Computed values

formula; symmetry; system; method; remark; result
Mn4Co8SnPb3; Pm-3m; +1.6% uniaxial strain along [001]; PBEsol+DMFT; -; calculated band gap 0.00 eV
Cr₆AgSe₈; #148; -; DFT (r2SCAN); -; volume 18.3 Å³ per atom
ordered Mg₀.₅Hg₀.₅MnTe₂; #160; -; DFT-PBEsol; not the ground state; "elastic constant C44 10.04 GPa; largest spin moment on one atom 4.426 μB; Poisson's ratio (Hill average) 0.369; longitudinal speed of sound in a polycrystal 3.189 km/s; transverse speed of sound in a polycrystal 1.453 km/s; elastic Debye temperature 153.3 K"
Ba₃NiRu₂Ir₃As₆; #22; -; SOGGA; -; density of states within about 0.4 eV of the Fermi level 0.583 states/eV per atom
Rh2Ni4In7Sn; Pm; on the lattice of Rh2Pt4In7Sn; DFT (r2SCAN); -; "mean distance to the nearest neighbour 2.667 Å; mean distance from the Ni site to its 8 nearest neighbours 2.768 Å"
Ti4Al2Sn5Ge; Cm; -; DFT-PBEsol; -; volume 18.6 Å³ per atom
SnZrO3; Amm2; +1% biaxial strain in the (010) plane; PET-OMat-S (machine-learned potential); -; "energy relative to the unstrained cell 1.678 meV/atom; mean in-plane stress, positive in tension 1.807 GPa"
Ba2UMnS6; Fm-3m; -; DFT-PBEsol; -; volume 23.7 Å³ per atom